DFT results

At the DFT-HSE06 level, a substitutional Zn impurity (ZnSi) in diamond cubic silicon (Fd3̄m, No. 227) (charge -1, spin 1/2, about Cs symmetry, nucleus: Si with 4 Si at 2.35 to 2.36 Å, 5.98 Å from the atom with the most spin) (remark: the isotropic part lacks core polarization) shows a principal ²⁹Si hyperfine value (smallest in size) of -5.84 MHz, a principal ²⁹Si hyperfine value (middle in size) of -6.04 MHz and a principal ²⁹Si hyperfine value (largest in size) of -16.3 MHz.

According to DFT-HSE06, the Sn–F complex (Sn_Si–Fᵢ) in alpha-quartz silica (charge 0, spin 1/2, about C1 symmetry, nucleus: Si with 4 O at 1.60 to 1.62 Å, 3.81 Å from the atom with the most spin) (remark: HSE06, which gave the structure, may spread the hole too far; the isotropic part lacks core polarization) has a principal ²⁹Si hyperfine value (smallest in size) of -0.41 MHz, a principal ²⁹Si hyperfine value (middle in size) of 0.63 MHz and a principal ²⁹Si hyperfine value (largest in size) of 0.79 MHz.

At the DFT-HSE06 level, the P–H complex (P_C–Hᵢ) in 4H-silicon carbide (P6₃mc, No. 186) (4H polytype, charge +1, spin 1/2, on the hexagonal site of C, about Cs symmetry, nucleus: Si with 3 C at 1.85 to 1.86 Å, 1 H at 1.95 Å and 1 P at 2.16 Å, 1.95 Å from the atom with the most spin) (remark: this charge is never the stable one; the isotropic part lacks core polarization) shows a principal ²⁹Si hyperfine value (smallest in size) of -57.4 MHz, a principal ²⁹Si hyperfine value (middle in size) of -59.8 MHz and a principal ²⁹Si hyperfine value (largest in size) of -71.0 MHz.

At the DFT-HSE06 level, Si on N's site in beta-Si3N4 (P63/m) (charge +2, spin 1/2, on the N site with 3 Si at a mean 1.73 Å, about C1 symmetry, nucleus: Si with 3 N at 1.70 to 1.72 Å and 1 Si at 2.22 Å, 2.22 Å from the atom with the most spin) (remark: the isotropic part lacks core polarization) shows a principal ²⁹Si hyperfine value (smallest in size) of -14.3 MHz, a principal ²⁹Si hyperfine value (middle in size) of -14.9 MHz and a principal ²⁹Si hyperfine value (largest in size) of -30.1 MHz.